Calculated properties

We ran PBEsol (partly with r2SCAN force constants) + T-matrix and Boltzmann transport on a substitutional chlorine impurity at the carbon site in 4H-SiC (P6<sub>3</sub>mc) (4H structure at 300 K, h site of the C sublattice, defect charge +3, 1 × 10^20 defects per cm³, scattering by free carriers omitted, single-mode RTA) (remark: the same calculation in r2SCAN missed its lab check on dopants that give free carriers; the defect's scattering is probably a little low; from a small supercell, whose images affect the defect strongly) and found that its phonon frequency (below which 50% of the heat is carried) is 3.1 THz and its phonon mean free path (below which 50% of the heat is carried) is 1400 nm.